| formula | symmetry | system | theory | remark | surface energy [J/m2] | measured |
|---|---|---|---|---|---|---|
| (110) HP3-silicon disulfide surface | - | 10.0 Å film | SevenNet-l3i5 (machine-learned potential) | - | 0.48 | - |
| Ga2AlAsSb2 | Imm2 | (010) surface, 6.4 Å film | WC | doubtful: it includes the strain energy of another functional's geometry | 0.65 | - |
| (100) AgCu₂Al₃O₆ surface | C2/m | 6.5 Å film | DFT-PBEsol | - | 2.87 | - |
| (100) LiFeP surface | P4/nmm | 9.1 Å film | PET-OMat-S (machine-learned potential) | - | 1.51 | - |
| (110) Hf₂TiC₃ surface | I4/mmm | 4.5 Å film | DFT-PBEsol | - | 1.99 | - |
| Ga4P2AsSb | Cm | (010) surface, 6.0 Å film | DFT-PBEsol | - | 0.72 | - |
| (100) Li₂AuNiO₄ surface | I-4m2 | 4.3 Å film | DFT-PBE | - | 0.38 | - |
| (100) Pt₂GeSi surface | Pmma | 9.9 Å film | DFT-PBE | - | 0.53 | - |
| (11-20) potassium lutetium sulfide surface | R-3m | 6.0 Å film | DFT (r2SCAN) | - | 0.86 | - |
| (100) WTiO₄ surface | Imm2 | 6.0 Å film | DFT (r2SCAN) | doubtful: it includes the strain energy of another functional's geometry | 0.61 | - |
| (0001) AuAg₃ surface | P6₃/mmc | 7.1 Å film | MACE-MPA-0 (machine-learned potential) | - | 0.67 | - |
| (11-20) IGZO surface | R3m | 8.2 Å film | DFT (LDA) | - | 1.32 | - |
| (0001) α-bismuth surface | - | 7.8 Å film | DFT (LDA) | doubtful: it includes the strain energy of another functional's geometry | 0.31 | Bi (phase not stated): mean surface energy = 0.5 J/m² (513 K) |
| (110) magnesium oxide surface | - | 9.0 Å film | rigid-ion Morse (force field) | - | 2.02 | MgO (Fm-3m): mean surface energy = 1 J/m² (298 K, in vacuum or inert gas) |
| (11-20) Mg₂HgZnTe₄ surface | R3m | 11.4 Å film | PET-MAD-S 1.6 (machine-learned potential) | - | 0.31 | - |
| (11-20) Na₂LiSbO₄ surface | P-6m2 | 9.0 Å film | MACE-MPA-0 (machine-learned potential) | - | 0.31 | - |